First-principles data

formula, system, functional, remark, C_Q(¹¹B) [MHz], spin density integrated over the atom's Voronoi cell [electrons]
hexagonal boron nitride, "B vacancy, at the measured lattice, charge 0, spin 1/2, about C2v symmetry, nucleus: B with 3 N at 1.41 to 1.45 Å, 1.41 Å from the atom with the most spin, mean of 2 alike", r2SCAN on HSE06 geometries, may be spin-contaminated, 3.49, 0.001